DFT results

monoclinic ZrO2, H_{i} migration, singly negative
functional: RPA+ on r2SCAN's orbitals
remark: this method missed its lab check
migration barrier (within the (1 0 0) plane): 1.52 eV

hexagonal La2O3, Ta_{i} migration, net charge +5
functional: r2SCAN
migration barrier (within the (0 0 1) plane): 1.73 eV
upper bound on the migration barrier (in all three dimensions): 2.76 eV

CdGa4As4Se (R3m), cadmium vacancy hopping, ion charge: 2, path: the easiest
functional: r2SCAN on a learned potential's paths
migration barrier: 0.80 eV

diamond-cubic C, In_{i} migration, singly positive
functional: CCSD(T) embedded in RPA+
remark: In r2SCAN a form with the displaced host atom further from the guest, or the host further rearranged, lies up to 0.6 eV below the lowest compact form; At the highest saddle the closed shell isn't the lowest electronic state; If the spin changes on the way, to 2 unpaired electrons, the barrier in r2SCAN could be as low as 4.68 eV; If the spin changes on the way, to 2 unpaired electrons, the barrier in HSE06 could be as low as 4.81 eV; r2SCAN's value in the smaller cell, where this and the later corrections are taken, differs from the larger cell's by 0.28 eV; HSE06's own value at that k-point differs by 0.52 eV from that with the cell's usual sampling, so the defect's levels disperse or its state differs
migration barrier (in all three dimensions): 4.89 eV

kotulskite (PdTe), palladium vacancy hopping, path: the easiest
functional: r2SCAN on a learned potential's paths
migration barrier: 0.67 eV

CsCl-type CsI, iodine vacancy hopping, singly positive
functional: RPA+ on r2SCAN's orbitals
remark: not checked against measurements
migration barrier (one hop, over the shortest distance, 4.62 Å): 0.33 eV

BAs (F-43m), S migration by the vacancy mechanism, zinc-blende, on As's site, paired with a vacancy of As, charge 0
functional: HSE06
remark: In r2SCAN the search met a form with two or more host atoms on other elements' sites, 4.0 eV under the path's top; The program warned of excitonic_instability at the lowest form or on the highest hop, so an electronic state may not be the lowest; At the highest saddle the closed shell isn't the lowest electronic state
migration barrier (in all three dimensions): 6.49 eV

zincblende AlAs, Ru_{i} migration, doubly positive
functional: RPA+ on HSE06's orbitals
remark: At the highest saddle the closed shell isn't the lowest electronic state; If the spin changes on the way, to 2 unpaired electrons, the barrier in r2SCAN in the smaller cell could be as low as 2.23 eV; If the spin changes on the way, to 4 unpaired electrons, the barrier in r2SCAN could be as low as 2.14 eV; If the spin changes on the way, to 4 unpaired electrons, the barrier in HSE06 could be as low as 2.14 eV
migration barrier (in all three dimensions): 2.40 eV

HfSiO4 (I41/amd), Sb migration by the interstitial mechanism, zircon-type, charge +3
functional: HSE06
migration barrier (along [0 0 1]): 1.93 eV

ordered zincblende InGaAs2, Ni_{i} migration, net charge 0
functional: HSE06
migration barrier (in all three dimensions): 0.52 eV

wurtzite ZnO, Al_{i} migration, triply positive
functional: r2SCAN
remark: In r2SCAN a form with the displaced host atom further from the guest, or the host further rearranged, lies up to 0.3 eV below the lowest compact form; this method missed its lab check
migration barrier (within the (0 0 1) plane): 1.61 eV

ZnCN2 (I-42d), Zn_{i} migration, ion charge: 2, path: the easiest
functional: HSE06 on a learned potential's paths
migration barrier: 0.09 eV